formula	symmetry	case	functional	remark	result
HfNb3N4	Pmmm, No. 47	-	DFT-r2SCAN	-	DOS within ~0.2 eV of EF 0.441 states/eV per atom
MnNi3S4	P-43m, No. 215	under biaxial strain of -0.75% in the (110) plane	DFT-r2SCAN	-	DOS within ~0.2 eV of EF 0.520 states/eV per atom; total energy per atom referenced to zero strain 0.761 meV/atom; avg. in-plane stress (+ = tension) -0.966 GPa
PdPt2Bi2	R-3m, No. 166	under biaxial strain of -2% in the (0001) plane	DFT-PBEsol	-	DOS within ~0.2 eV of EF 0.419 states/eV per atom; total energy per atom referenced to zero strain 8.741 meV/atom; avg. in-plane stress (+ = tension) -3.273 GPa
MgScIrCu	F-43m, No. 216	-	revTPSS	-	DOS within ~0.2 eV of EF 0.535 states/eV per atom; average Fermi velocity 5.053 10⁵ m/s
NbW4Mo	P3m1, No. 156	-	HISS	doubtful	DOS within ~0.2 eV of EF 0.297 states/eV per atom
ordered Ge0.5Si1.5C3	Cm, No. 8	pressurized to 5 GPa	DFT-HSE06	-	DOS within ~0.2 eV of EF 0.107 states/eV per atom
Ir3Zn	I4/mmm, No. 139	-	r2SCAN+SOC	-	DOS within ~0.2 eV of EF 0.547 states/eV per atom; average Fermi velocity 4.281 10⁵ m/s
HfMoS3Te	P3m1	-	revTPSS	-	DOS within ~0.2 eV of EF 0.307 states/eV per atom
CsLiZnF6	P312, No. 149	sheared by +4.5% between the [11-20] and [1-100] axes	PBEsol+U	-	DOS within ~0.2 eV of EF 1.839 states/eV per atom
BaPdO3	Pm-3m, No. 221	-	DFT (LDA)	-	DOS within ~0.2 eV of EF 1.143 states/eV per atom
Co4NbV3	I4/mmm, No. 139	-	HSEsol	-	DOS within ~0.2 eV of EF 0.806 states/eV per atom
SrAlO3	Pm-3m, No. 221	-	revTPSS	-	DOS within ~0.2 eV of EF 0.731 states/eV per atom